Simulation summary

DFT-r2SCAN gives Pd8Pt2Sb (C2/m) an absorption of a small sphere in water (400 to 700 nm) of 16 μm²/μm³ and an absorption of a small sphere in water (700 to 1350 nm) of 3.2 μm²/μm³.

DFT-r2SCAN gives InMnS7Y3 (P6_3) a largest spin moment within a sphere of 4.21 μB, a mean spin splitting in the top 1 eV of filled states of 0.012 eV, a mean spin splitting in the bottom 1 eV of empty states of 0.021 eV and a best other order less best altermagnet of 0.0 meV per magnetic atom.